[DFT-HSE06] cubic carbon (Fd-3m), aluminum-carbon pair (Al_C–Cᵢ), charge -2, spin 1/2, about Cs symmetry, nucleus: C with 3 C at 1.40 to 1.43 Å and 1 Al at 1.80 Å, 1.4 Å from the atom with the most spin: isotropic ¹³C hyperfine coupling constant = -26.5 MHz, dipolar part of the ¹³C hyperfine interaction, (A∥ − A_iso)/2 = -1.50 MHz, net unpaired spin inside the atomic Voronoi polyhedron = -0.001 electrons, local s-channel spin population (PAW-sphere projection) = -0.004 electrons, p-orbital spin population in the atom's PAW sphere = -0.017 electrons
[DD-PBE0 on HSE06 geometries] 4H-SiC (P63mc), Os on Si's site, 4H polytype, charge +1, spin 1/2, on the quasi-cubic site of Si, about Cs symmetry, nucleus: C with 3 Si at 1.90 to 1.91 Å and 1 Os at 1.98 Å, 1.98 Å from the atom with the most spin, mean of 3 alike: isotropic ¹³C hyperfine coupling constant = -10.2 MHz, dipolar part of the ¹³C hyperfine interaction, (A∥ − A_iso)/2 = 3.81 MHz, net unpaired spin inside the atomic Voronoi polyhedron = 0.033 electrons